crystal  space group  system  theory  remark  result
GaN  P63mc  N vacancy at the perfect basal screw dislocation, Burgers vector 1/3⟨11-20⟩, line along ⟨11-20⟩, core structure: shuffle set, in the middle of a six-membered ring, one defect per 12.7 Å of line  dielectric-dependent r2SCAN hybrid on r2SCAN geometries  the same calculation in r2SCAN missed its lab check in Si; the core shifts or is rebuilt, so it depends on the defects' spacing  defect–dislocation binding energy for q = +1, positive for attraction 2.08 eV
GaSb  -  Be–Te complex (Be_Ga–Te_Sb), charge 0, C3v symmetry, local vibrational mode: the 2nd highest of 2  RPBE at r2SCAN's lattice  -  harmonic vibrational frequency (64-site supercell, single k-point) 387 1/cm
GaN (P63mc) with Bi on 6.25% of the N sites (2.7×10²¹ cm⁻³)  -  periodic array of neutral dopants, at the undoped r2SCAN lattice, no spin-orbit coupling  LAK on r2SCAN geometries  not checked against measurements; the doped cell is a semimetal  calculated mean energy of the third-lowest impurity band in the gap (above the valence band edge) 2.14 eV; calculated bottom of the third-lowest impurity band in the gap (above the valence band edge) 1.28 eV; calculated top of the third-lowest impurity band in the gap (above the valence band edge) 2.79 eV; filling of the third-lowest impurity band in the gap 100 %; share on Bi of the third-lowest impurity band in the gap 38 %; share on Bi's neighbors of the third-lowest impurity band in the gap 25 %
clean GaP (001) 2×4 mixed-dimer structure  -  reaction Sb(CH3)3(g) → Sb(CH3)2* + CH3* (dissociative adsorption; Sb(CH3)2 goes to the P atom and CH3 to the Ga atom) at the two atoms of one dimer (bare Ga and bare P), simulation cell of area 2.36 nm²  HSE06-D3(BJ)//r2SCAN+rVV10  not checked against measurements  reactant adsorption energy (negative if bound) -1.12 eV; energy of reaction from isolated reactants to product -1.47 eV
N_O-H complex near the a-Al2O3/a-InGaZn4O7 interface  -  0.3 Å from interface 1 on the amorphous Al2O3 side  HSE06 hybrid DFT  one site in one model  total spin moment in charge state +5 1 Bohr magnetons; largest Hirshfeld-projected spin on any one atom, an N atom, charge state +5 0.54 Bohr magnetons
bare Ir(111)  -  band of the rock of CH3 bonded to Si (mixed with the antisymmetric Si-C stretch of CH3 bonded to Si; the 2nd highest in wavenumber of 3 such; 2 modes per cell) at the reacting site after the step SiHMe3 → SiMe3* + H*, 1.0 nm² cell  rev-vdW-DF2  such values missed their lab check in r2SCAN+rVV10; the product may have lower forms  ω_harm (intensity-weighted mean) 714 1/cm
the reaction Ru(CH2CHCHCH2)(PhEt)* → Ru(cyclo[C(CHCH3)CHCHCHCHCH])(CH2CHCHCH2)* + H* on Ru(0001) precovered with 7.5 H per nm²  -  1.59 nm² cell, PhEt: ethylbenzene  harmonic transition-state theory on r2SCAN+rVV10//rev-vdW-DF2  the same calculation in rev-vdW-DF2 missed its lab check on clean surfaces' barriers; a bond is so stretched that an adsorbate may be little more than its pieces; may be too fast, as any rise to the separated fragments isn't counted  log10(kf/s⁻¹) at 200 °C 8.7; log10(kf/s⁻¹) at 300 °C 9.3; log10(kf/s⁻¹) at 400 °C 9.7
a free-standing (001) film of 4 cation layers cut from polar orthorhombic (Pca21) Hf0.5Zr0.5O2  -  polar axis c, Hf and Zr in alternate planes, with 2 H2O taken up on each face per 26 Å² cell  PBEsol on r2SCAN+rVV10 geometries  not checked against measurements; includes the effect of the field from its faces' net charge; it may have no barrier to the lower form; only metastable  surface excess energy per unit area relative to the parent crystal and gaseous H2O at 0 K, averaged over both sides -0.044 J/m^2; energy with respect to the bulk monoclinic (P21/c) phase and isolated H2O at 0 K 37.5 meV per cation
Cl substituting for O in amorphous HfO2 sandwiched between Ru(0001) electrodes  -  8.6 angstrom from the electrode's outer atomic plane at interface no. 1, inside non-crystalline HfO2, bonding partners 3 Hf, 10.5×10¹³ per square centimetre  LAK  one site in one model; the charge is unsure  stable charge state for EF at the electrode Fermi level 1 e
H interstitial near the interfaces of a ZrO2/SiO2/Si(001) gate stack  -  0.7 Å into the amorphous SiO2 from interface 1, the upper (001) face of Si against SiO2, bonded to 2 Si at charge +1, bonded to 1 Zr at charge -1  HSE06 hybrid DFT  one site in one model; a metastable level; its rebonding leaves an atom further out short of a bond; its depth differs with its charge; this method missed its lab check  +1/0 trap level above the silicon valence band edge 0.78 eV; Ec − E(+1/0), Si 0.34 eV; ε(+1/0) − E_VBM, a-SiO2 4.70 eV; energy from the +1/0 transition level up to the amorphous SiO2 CBM 2.78 eV; ε(+1/0) − E_VBM, a-ZrO2 3.87 eV; energy from the +1/0 transition level up to the amorphous ZrO2 CBM 1.19 eV
180° ferroelectric domain wall parallel to (010) in the polar orthorhombic (Pca2_1) phase of Hf0.5Zr0.5O2  -  with the tetragonal pattern kept and the polar layers in register, cations ordered in planes that alternate along c, at -3% biaxial strain across the polar axis  LDA on r2SCAN+rVV10 geometries  not checked against measurements; may be far too low, as this method favours a form midway through the step  rigid-wall hopping barrier for one step, O staying in its cation tetrahedron 79.6 mJ/m²
ordered In0.75Al0.25As  P-43m  In-site Pd, ordered phase of the alloy  r2SCAN+rVV10  -  distance between Pd and its nearest neighbor As in the 0 charge state 2.43 Å; off-centre displacement of the Pd atom at charge 0 0.29 Å
O-vacancy defect in a-In-Ga-Zn-O of metal composition In:Ga:Zn = 2:1:1 (atomic)  -  sample #2, 171 atoms  HSE06 (relaxed in HSE06)  a learned potential made the glass; not checked against measurements; corrected for the glass's own relaxation  macroscopic migration barrier, highest saddle on the easiest long-range path minus deepest-site energy, q = +2 1.28 eV
perovskite-phase BaTiO3 with La occupying 6 of the Ba sites and Al occupying 6 of the Ti sites in 8 formula units  -  one quasi-random cell, stress-free, space group Ama2  DFT (PBEsol)  not checked against measurements  lowest optical phonon frequency ω(Γ) for the 40-atom cell with no LO-TO correction 45 1/cm; highest optical phonon frequency at q = 0 (40-atom cell, no non-analytical correction) 793 1/cm
HfO2  Pca21  Y–vacancy complex (Y_Hf–V_O), charge +2, spin 1/2, on the O site with 3 Hf at a mean 2.10 Å, about C1 symmetry, nucleus: Hf with 7 O at 2.08 to 2.23 Å, 2.11 Å from the atom with the most spin  r2SCAN on HSE06 geometries  the electron may be partly the host's own  spin density integrated over the atom's Voronoi cell -0.007 electrons
NbP  I41md  free-standing (112) slab, 1.09 nm thick,, 10 atomic layers thick, different top and bottom surfaces, ordered adsorption of Cl (3.4 atoms/nm²) on the Nb-terminated top only, conduction along [1-10] at 300 K  PBEsol + non-self-consistent spin-orbit coupling on rescaled r2SCAN geometries  not checked against measurements; functionals differ widely on its moments  ballistic Landauer conductance per unit width at μ − EF = -0.2 eV 1.71 G₀/nm; ballistic Landauer conductance per unit width at μ − EF = -0.1 eV 2.24 G₀/nm; ballistic Landauer conductance per unit width at μ − EF = +0.1 eV 3.49 G₀/nm; ballistic Landauer conductance per unit width at μ − EF = +0.2 eV 3.76 G₀/nm
net deposition reaction 2Ni(PF3)4(g) + 4SiHCl3(g) = Ni2Si(s) + 3SiCl4(g) + 8PF3(g) + 2H2(g)  -  -  ωB97M(2) with measured sublimation enthalpies and rev-vdW-DF2's formation energy of the solid  the same calculation in ωB97M-V missed its lab check  enthalpy of reaction at 298 K 5.81 eV
SiO2 on (110)-oriented Si  -  O atom (bonded to 2 Si at 1.61 to 1.62 Å with an angle of 141°; 2.0 Å from the defect's centre; 1.8 Å into the amorphous SiO2 from the interface) at a Si dangling bond (backed by two O and one Si) with added F (charge 0; 1.7 Å into the amorphous SiO2 from the interface) in a stack  r2SCAN ΔSCF on HSE06 geometries  atoms' shifts narrowly missed their lab check; one small model of the interface  ΔEB(O 1s) referenced to the average line position inside the a-SiO2 layer without the defect -0.43 eV
the reaction CH4* → CH3* + H* on Al-terminated γ-TiAl(110) precovered with 4.4 Al(CH3) per nm²  -  1.37 nm² cell  rev-vdW-DF2  not checked against measurements  reaction energy E_rxn, non-interacting separate adsorbates 0.58 eV
H abstraction from CH3CH2OH* forming CH3CH2O* and H* on Rh(111) functionalized with 1.9 acac per nm²  -  1.57 nm² cell, acac: acetylacetonate  harmonic transition-state theory on r2SCAN+rVV10//rev-vdW-DF2  the same calculation in rev-vdW-DF2 missed its lab check on clean surfaces' barriers; the barrier may be too high, as the path starts above the reactants' lowest state; the slab's lower magnetic state isn't used  log10(kf/s⁻¹) at 200 °C 4.2; log10(kf/s⁻¹) at 300 °C 5.7; log10(kf/s⁻¹) at 400 °C 6.8; log₁₀(k_−1/s⁻¹), reverse step, per site with θ = 1 for each reacting adsorbate, T = 300 °C 5.1
the gas-phase ligand exchange PtF6 + AlI3 → PtF5I + AlFI2  -  -  ωB97M-V on a saddle from the learned potential OrbMol-v2  not checked against measurements; DFT didn't confirm this saddle; strong spin-orbit coupling is left out  triplet transition-state electronic energy versus separated reactants -230.4 kJ/mol
tetragonal ZrO2  -  Zr-site Li  HSE06 hybrid DFT  the host's gap may be too narrow  trap level Et − Ev (2+/3+) 0.90 eV; trap depth Ec − Et (2+/3+) 4.81 eV
sphalerite (ZnS)  -  Na–vacancy complex (Na_Zn–V_Zn), ground-state configuration in each charge state  DD-r2SCAN  the pair may not be bound; not checked against measurements  trap level Et − Ev (3-/-) 2.03 eV; pressure dependence of the (-1/-3) level above EV, d(ET − EV)/dP 6 meV/GPa; linear pressure coefficient of E_CBM − ε(-1/-3) 56 meV/GPa
GeO2 in the amorphous state  -  one N2 molecule, lowest-energy site in one cell, centered 3.13 Å from the nearest atom of the pristine glass, shortest contact N–O 3.08 Å  rev-vdW-DF2 on r2SCAN+rVV10 geometries  not checked against measurements; a learned potential made the glass  solution energy (relative to the free gas, negative if bound) -0.25 eV